Compound, System, Functional, Remark, Result
corundum (Al2O3), "Ru(i) center, net spin 1 μB at charge +3 and 0 μB at charge +2, in a metastable form at charge +3", DD-r²SCAN, "such barriers missed their lab check, and real ones can be far lower", Marcus barrier for valence-band hole capture by the +2 charge state 0.55 eV
clean Mo(110), "etch step CH3F(g) → CH3 (on 3 Mo) + F (on 3 Mo) (CH3F breaking its C-F bond), 1.12 nm² cell", rev-vdW-DF2//r²SCAN+rVV10, not checked against measurements; its electronic state is in doubt, adsorption energy before reaction (negative if bound) -0.33 eV
clean MgO(100) slab, "surface O atom (bonded to 5 Mg, and to Al of the adsorbate; 0.2 Å above the adsorbate-free surface's top heavy atom) beside intact adsorbed AlMe3, coverage 0.71 per nm²", HSE06 ΔSCF on r²SCAN+rVV10 geometries, "its lab check passed, but had no case like this", O 1s XPS binding energy referred to the vacuum level of the surface before adsorption and calibrated to a single measured peak 534.61 eV; E_B(O 1s) − E_B(substrate O 1s) 0.92 eV
the fcc Au(111) / fcc Rh(111) junction, "listed from the bottom up, matched at 13:16 surface cells, strained by up to 1.1%, each crystal's close-packed rows turned from the last one's by 14°", r²SCAN + Landauer transport, this method missed its lab check; an idealized interface; it has moments that may be an artifact, area-specific resistance 0.512 fΩ m²; average reflection probability R for electrons incident from the lower Au side 11.3 %; average probability that an electron coming from the upper Rh is reflected 66.1 %; Landauer conductance divided by cross-sectional area 0.7554 ×10¹⁵ S/m²
"a-InGaZnO4 (low density, 5.53 g/cc)", "Zn atom (neighbours O at 2.02, 2.03 and 2.12 Å; H at 1.66 Å; nearest metal Zn at 2.80 Å; 1.54 Å from the defect) at an O vacancy holding one H (charge +1; as H on metal; the missing O was bonded to 1 In and 2 Zn; nearest metals Zn at 1.5 Å, Zn at 1.6 Å, In at 2.5 Å, Ga at 2.9 Å and Zn at 3.4 Å)", r²SCAN ΔSCF, "not checked against measurements; a learned potential made the glass; without the cell's charged background, about 0.2 eV higher per unit of positive charge", Zn 2p core-level binding energy shift relative to the Zn average in the defect-free film 0.43 eV
an isolated pair of neutral Ne and Br atoms, "lowest electronic state found, relative to the separate atoms", scalar-relativistic ωB97M-V, not checked against measurements, interaction potential at an internuclear distance of 0.15 Å 11566.0 eV; interaction potential at an internuclear distance of 0.2 Å 6735.7 eV; interaction potential at an internuclear distance of 0.25 Å 4285.9 eV; interaction potential at an internuclear distance of 0.3 Å 2816.3 eV; interaction potential at an internuclear distance of 0.35 Å 1914.5 eV; interaction potential at an internuclear distance of 0.4 Å 1344.0 eV
gaseous Bi(SiH3)3⁻, "doublet, anion of: tris(silyl)bismuth", ωB97X-D3(BJ), -, Hirshfeld atomic charge of Bi -0.17 e; least positive Hirshfeld charge on one silyl ligand -0.32 e; most positive Hirshfeld charge on one silyl ligand -0.19 e; Bi Hirshfeld spin population 0.34; lowest Hirshfeld spin population on one silyl ligand 0.04; highest Hirshfeld spin population on one silyl ligand 0.30
Si(111) with a full monolayer of CH3 groups in on-top sites, "band of the rock of CH3 bonded to Si (18 modes per cell), 1.2 nm² cell", PBEsol, not checked against measurements, out-of-plane IR intensity per cell 0.0 km/mol